the Bethe-Salpeter equation (on r2SCAN's bands) predicts that Ba8Pt8MoTe7O48 (space group P312) (gap: G0W0) has an Eb^BSE (lowest singlet exciton) of 1.251 eV and an energy of the lowest singlet exciton relative to the lowest triplet of 206.9 meV.